DFT results

reconstructed clean m-HfO2(001) surface, subsequently with O exchanged for 2 Br (0.9 per nm²), recoil ejection of Br from the surface, Br atom 0.69 Å below the topmost atom, with 3 Br-Hf bonds to the surface, 6.328 eV recoil along the outward surface normal, 1.06 nm² cell, 0 K, single trajectory
functional: r²SCAN molecular dynamics
rise of the Br (at 14.59 fs): 0.56 Å
rise of the Br (at 27.07 fs): 1.01 Å
rise of the Br (at 43.81 fs): 1.54 Å
rise of the Br (at 61.81 fs): 2.04 Å
rise of the Br (at 82.81 fs): 2.54 Å
rise of the Br (at 106.81 fs): 3.02 Å